Simulation summary

Compound  Symmetry  System  Method  Remark  E_f [eV]
AgBSe2  -  neutral selenium vacancy (V_Se) (4-fold site) in a sheet, pure-element reservoirs, 32-atom supercell  DFT-PBEsol  -  2.0
CuGa4AlTe8  P-42m  neutral Te interstitial, 28-atom cell, from the pure elements  DFT-PBEsol  -  2.1
Mo2CuAl9  P312, no. 149  neutral aluminum vacancy (V_Al) (site 3 of 4), pure-element reservoirs, 36-atom supercell  DFT-PBEsol  -  2.0
YCu4Ga  Cmmm, no. 65  neutral copper vacancy (V_Cu) (6-fold site), pure-element reservoirs, 36-atom supercell  DFT-PBEsol  -  1.0
Mg2Cd4ZnSe7  R3m, no. 160  neutral cadmium vacancy (V_Cd) (site 3 of 4), pure-element reservoirs, 42-atom supercell  rev-vdW-DF2  doubtful: it includes the strain energy of another functional's geometry  3.1
ScPdAuAg  I-4m2  neutral Ag vacancy, 32-atom cell, from the pure elements  r2SCAN+SOC  doubtful: it includes the strain energy of another functional's geometry  0.9
half-Heusler HfRuSb  -  neutral hafnium vacancy (V_Hf), pure-element reservoirs, 24-atom supercell  DFT (LDA)  doubtful: it includes the strain energy of another functional's geometry  3.3
HfTi2VO8  Cm  neutral O vacancy (site 8 of 8), 36-atom cell, from the pure elements  r2SCAN+D3(BJ)  doubtful: it includes the strain energy of another functional's geometry  3.8